DFT results

| compound | symmetry | functional | result |
|---|---|---|---|
| Cs3Rb2CeF9 | P-3m1 | r²SCAN | shortest Ce–F distance 2.16 Å; shortest Rb–F distance 2.67 Å; shortest Cs–F distance 2.87 Å |
| Ba₂PtCuZn₆ | R3̄m | r²SCAN | shortest Cu–Zn distance 2.46 Å; shortest Pt–Zn distance 2.49 Å; shortest Ba–Zn distance 3.44 Å |
| Cu₃Co(OH)₆Cl₂ | C2/m | r2SCAN+U | shortest O–H distance 0.98 Å; shortest Cu–O distance 1.97 Å; shortest Co–O distance 2.11 Å; shortest H–Cl distance 2.11 Å |
| C₄₄H₂₂F₄N₄ | P1̄ | r2SCAN+rVV10 | shortest C–H distance 1.08 Å; shortest C–N distance 1.16 Å; shortest C–F distance 1.33 Å; NN C–C separation 1.36 Å |
| AgAu | Pmma | r²SCAN | NN Ag–Ag separation 2.86 Å; NN Au–Au separation 2.86 Å |
| Ba4PCl5 | Immm | r2SCAN+rVV10 | shortest Ba–Cl distance 3.07 Å; shortest Ba–P distance 3.18 Å |
| FeCo₇ | Im3̄m | r²SCAN | NN Co–Co separation 2.43 Å; shortest Fe–Co distance 2.43 Å |
| K₃Np₂O₇ | P1̄ | r2SCAN+U | shortest Np–O distance 1.92 Å; shortest K–O distance 2.65 Å |
| C₆H₈O₂ | C2/m | r2SCAN+rVV10 | shortest C–H distance 1.08 Å; shortest C–O distance 1.41 Å |
| LiOsO₂F₂ | P2₁/c | r²SCAN | shortest Os–O distance 1.87 Å; shortest Li–F distance 1.92 Å |
| Sr₃Ag₄In₄ | Immm | r²SCAN | shortest Ag–In distance 2.76 Å; shortest Sr–Ag distance 3.43 Å |
| CaYb(CN₂)I₂ | Cm | r2SCAN+rVV10 | shortest C–N distance 1.23 Å; shortest Yb–N distance 2.41 Å; shortest Ca–N distance 2.44 Å; shortest Yb–I distance 3.14 Å; shortest Ca–I distance 3.15 Å |